Calculated properties

formula; space group; method; calculated electronic band gap [eV]
trigonal Ga2GeS2; P-3m1; DFT-HSE06; 0.67
orthorhombic Mg3Mo2O9; Pnma; HSEsol; 5.26
triclinic InMnO8P2; P-1; r2SCAN+U; 1.33
cubic Ca6Mg23; Fm-3m; DFT-r2SCAN; 0.00
LaOF; Pnma; DFT-r2SCAN; 4.75
monoclinic O5SeSn; C2/c; G0W0 with spin-orbit coupling; 4.66
Na2S2O7; C2; HSEsol; 7.20
ZnIn2SnSb4; I-42m; r2SCAN+rVV10; 0.11
cubic Al2As8Cd3Sn3; I-43m; r2SCAN+rVV10; 0.11
ZrTi2GeSi5; Cmcm; DFT-r2SCAN; 0.00
RaSi5PN9; Cm; DFT-HSE06; 5.32
orthorhombic Mg2O5Sc2; Cmcm; DFT-HSE06; 5.40
rhombohedral As3CdIn3Te; R3m; DFT-HSE06; 0.50
tetragonal BeMgP4Si2; I-4; LAK; 2.00
rhombohedral Ge4STe3; R3m; DFT-HSE06; 0.49
Mg5InAl9Te20; I-4; DFT-HSE06; 2.72